Computed values

## polar orthorhombic HfO$_{2}$ (space group 29) with cation-site Cd at 3.12% and compensating O vacancies on 1.56% of the O sublattice, zero stress, one Hf$_{31}$CdO$_{63}$ SQS supercell, coherent switching path through the t-phase
r²SCAN+rVV10 results
V$_{TS}$ per cation: 33.28 Å3
computed electronic band gap (at the transition state): 4.12 eV

## O vacancy near the interface of a-Al$_{2}$O$_{3}$ on In$_{2}$O$_{3}$(001) in the bixbyite (Ia-3) structure, 1.2 Å into the amorphous Al2O3 from interface 1, total charge 0, reaction: the O vacancy + H2 → 2 H on its cations
r²SCAN + harmonic transition-state theory results
remark: one path at one site in one model; an end point may not be fully relaxed; only H's modes are counted; no tunnelling; not checked against measurements
k$_{H}$/k$_{D}$ for the reverse reaction at 125 °C: 1.5
k$_{H}$/k$_{D}$ for the reverse reaction at 400 °C: 1.4

## Zr-doped SrTiO$_{3}$ perovskite (1 Zr replacing Ti per 4 f.u.), (111) film clamped to the lattice of SrRuO3, space group P1, pseudocubic axes a ≤ b ≤ c, single domain at 0 K and fixed strain
LDA results
remark: the same calculation in r2SCAN+rVV10 missed its lab check; for one orientation of the dopants; the cell is polar, so this may be a frozen ferroelectric's response; omits the quantum motion that keeps real SrTiO3 non-polar
out-of-plane differential permittivity averaged over fields from −1 to +1 MV/cm: 136
out-of-plane ΔP at 1 MV/cm (stiffer polarity): 11.26 μC/cm2
energy-storage density W at 1 MV/cm normal to the film in the stiffer sense: 4.91 J/cm³

## reaction of HCl with Hf(OH)$_{3}$(NH$_{2}$) in water to give NH$_{3}$ and HfCl(OH)$_{3}$, undissociated species, c = 1 mol/L, pure H2O as implicit solvent only
PBE0-D3(BJ)/SMD//B3LYP-D4 results
remark: checked against only a few measurements
change in Gibbs energy on reaction at 25 °C: -120.5 kJ mol⁻¹

## unsupported (100) nanosheet comprising 6 cationic layers of orthorhombic Pca21-ZrO$_{2}$, polar c direction, nothing adsorbed, each 51 Å² 1×2 cell with 1 O vacancy and 2 Gd in place of Zr, Gd in the top cation plane
r²SCAN+rVV10 results
remark: not checked against measurements; the doped film is only metastable; the k-mesh can miss a band edge; 4f levels left out
ionization energy of the surface near the dopants: 6.81 eV
far-side ionization potential (IP): 7.58 eV
E$_{EA}$ at the dopant-side face: 2.79 eV
electron affinity (E$_{vac}$ − E$_{C}$), far face: 3.56 eV
computed electronic band gap (counting any surface states): 4.02 eV

## ZnInGaO$_{4}$ (indium gallium zinc oxide) (R3m, No. 160), Fe on the Zn site, modeled as ordered, net defect charge +2 e, N↑ − N↓ = 4
HSE06 results
remark: its small supercell probably lowers the symmetry
shortest Fe–O interatomic distance: 1.79 Å
Fe–O stretching force constant for the nearest O atom: 11.1 eV/Å²
distance from Fe to each of its 2nd to 3rd closest O neighbors: 1.88 Å
radial force constant k$_{r}$ between Fe and each of the 2nd to 3rd closest neighbouring O atoms: 8.0 eV/Å²
d(Fe–O) for the 4th nearest O atom: 1.89 Å
k$_{stretch}$(Fe–O) for the 4th nearest O: 7.1 eV/Å²

## β-Si$_{3}$N$_{4}$ (0001) with surface densities of 6.0 nm⁻² for NH$_{2}$ and 6.0 nm⁻² for NH, surface N atom (bonded to H and Si, and to Si of the adsorbate; donating an H bond to N; 0.1 Å above the adsorbate-free surface's top heavy atom) beside the adsorbed product of the step N-H* + SiH(NMe2)3 → N-SiH(NMe2)2* + HNMe2, 0.67 nm⁻² coverage
r²SCAN+rVV10 results
remark: the product may have lower forms
length of the N–H bond: 1.02 Å
length of the N–Si bond: 1.73 Å
interatomic distance of the N-Si bond (substrate to adsorbate): 1.71 Å
H···N hydrogen-bond length (as donor): 2.13 Å

## electron-induced heterolytic cleavage CBrI → CI⁺ + Br⁻ in the gas phase
r²SCAN-D4//ωB97X-D3(BJ) results
remark: not checked against measurements
thermodynamic threshold energy at 0 K: 8.19 eV

## CNC adsorbed on the Ni(111) surface
rev-vdW-DF2 results
remark: this method missed its lab check
reaction energy to form it from the gases CH$_{4}$, NH$_{3}$ and H$_{2}$: 4.50 eV

## unsupported (011) nanosheet comprising 8 cationic layers of orthorhombic Pca21-HfO$_{2}$, bulk P along [001], H$_{2}$O surface density of 5 per 37 Å² on each of the two faces
one-shot HSE06 on r²SCAN+rVV10 orbitals and geometries results
remark: not checked against measurements
bulk energy of the parent phase with respect to monoclinic P21/c bulk: 71.9 meV per cation

## monoclinic (P21/c) ZrO$_{2}$:Si, 6.25% cation substitution, dopants in successive adjacent cation planes perpendicular to the polar phase's c direction, Zr$_{30}$Si$_{2}$O$_{64}$ periodic cell, no epitaxial constraint, relaxed lattice
PBEsol results
remark: not checked against measurements; the monoclinic phase is strongly distorted
computed electronic band gap (counting any defect levels): 3.68 eV

## La$_{4}$CoCd (F$\bar{4}$3m, No. 216), geometry optimized at the r²SCAN level
LAK results
v$_{F}$ (Fermi-surface average): 1.88 ×10⁵ m/s

## In-Ga-Zn oxide (amorphous, 5:1:6 metal atomic ratio), O atom (of a hydroxyl; neighbours In at 2.15 Å (which has 6 O), In at 2.19 Å (6 O), In at 2.37 Å (5 O); H at 0.971 Å; 0.97 Å from the defect) at interstitial H (charge +1; as a hydroxyl; nearest metals In at 2.6 Å, In at 2.6 Å, In at 2.7 Å, In at 2.8 Å and Zn at 3.5 Å)
LAK with a full core hole on r²SCAN geometries results
remark: such values missed their lab check; a learned potential made the glass; includes a lasting rearrangement of the glass
O K-edge absorption onset shift relative to the same atom without the defect: 2.08 eV
O K-edge XANES centroid shift (same atom, with defect minus without): 1.18 eV

## w-GaN:Sc with Sc at 25% of cation sites, (0001) film, -2% epitaxial strain, one Ga$_{36}$Sc$_{12}$N$_{48}$ SQS supercell, single-domain state
r²SCAN+rVV10 results
remark: not checked against measurements
e33 piezoelectric coefficient: 0.98 C/m²
e31 piezoelectric coefficient: -0.64 C/m²
e15 piezoelectric coefficient: -0.40 C/m²
e31,f piezoelectric coefficient of a substrate-clamped film: -1.04 C/m²

## dissociative electron ionisation of an isolated AsH$_{2}$ molecule into AsH⁺, atomic hydrogen and 2 outgoing electrons
CCSD(T)//ωB97X-D3(BJ) results
remark: not checked against measurements
thermodynamic threshold energy at 0 K: 12.45 eV

## O interstitial in amorphous In-Ga-Zn-O (In:Ga:Zn = 1:1:2), site forming a peroxide in charge state 0, one O bonded to Ga (1.96 Å) and Zn (2.06 Å), the other to Ga (1.88 Å) and Zn (1.93 Å)
HSE06 results
remark: a learned potential made the glass; not checked against measurements, and a related check on crystals missed; a single hole may be bound too weakly; one site in one model
effective correlation energy U_eff: -0.36 eV

## amorphous In-Ga-Zn oxide (In:Ga:Zn = 2:1:1), In atom (bonded to 5 O at 2.06 to 2.24 Å), defect-free, quenched sample 7
r2SCAN results
remark: such values missed their lab check, which had only other elements; a learned potential made the glass
C_Q (e²qQ/h) of ¹¹⁵In: 150 MHz
quadrupolar asymmetry parameter η$_{Q}$: 0.71

## gas-phase reaction Mg(nPr)2 → MgH(nPr) + propene
transition-state theory on ωB97M-V//PBE0-D3(BJ) results
remark: not checked against measurements
log10 of the high-pressure-limit rate constant in s⁻¹ at 200 °C: -1.5
log10 of the high-pressure-limit rate constant in s⁻¹ at 300 °C: 1.1
log10 of the high-pressure-limit rate constant in s⁻¹ at 400 °C: 3.0

## gas-phase dissociation MoEtCl3 → MoCl3 + C2H5
PBE0-D3(BJ)//ωB97X-D3(BJ) results
remark: not checked against measurements
bond dissociation energy at 0 K: 2.17 eV

## gaseous CH3⁺, singlet, cation of: methyl radical
ωB97X-D3(BJ) results
vibrational zero-point energy: 0.855 eV

## AlN(0001), with NH2 on three in four of the top Al atoms and NH3 on the rest, carrying the product of N-H* + Mo(NtBu)2(NMe2)2 → N-Mo(NtBu)2(NMe2)* + HNMe2, reaction Mo(NtBu)2(NMe2)* + H2 → MoH(NtBu)(NHtBu)(NMe2)*, 1.00 nm² periodic slab, gas held at 10 Pa
transition-state theory on r²SCAN+rVV10 results
remark: not checked against measurements; the polar slab has an unscreened field; the precursor's own reaction is doubtful; with estimated vibrations
log₁₀ of the Arrhenius prefactor for the surface reaction starting from the adsorbed state, in s⁻¹, at 250 °C: 9.2
decadic logarithm of the rate coefficient in s⁻¹ for reaction out of the adsorbed state at 250 °C: -7.7

## In-Ga-Zn oxide (amorphous, 4:2:3 metal atomic ratio), O atom (bonded to 2 In and 1 Ga at 1.81 to 2.24 Å), quenched, defect-free, sample ID 4
r²SCAN with semicore states results
remark: such values missed their lab check; a learned potential made the glass
¹⁷O quadrupolar coupling constant C_Q: 4.60 MHz

## removal of one neutral fluorine atom from gaseous GaF$_{2}$Br⁻ to leave GaFBr⁻
ωB97M-V//ωB97X-D3(BJ) results
remark: not checked against measurements
0 K dissociation energy: 3.90 eV

## MgO (magnesium oxide), Ga on the Mg site, +1 charge state, 1 × 10²⁰ defects per cm³, excluding phonon scattering by free carriers
PBEsol (partly with r²SCAN force constants) + T-matrix and Boltzmann transport results
remark: the same calculation in r2SCAN missed its lab check on dopants that give free carriers; the defect's scattering is probably a little low
lattice contribution to thermal conductivity at 300 K including boundary scattering with L$_{b}$ = 20 nm: 17.7 W m-1 K-1
lattice contribution to thermal conductivity at 300 K including boundary scattering with L$_{b}$ = 100 nm: 27.5 W m-1 K-1
lattice contribution to thermal conductivity at 300 K including boundary scattering with L$_{b}$ = 1000 nm: 36.2 W m-1 K-1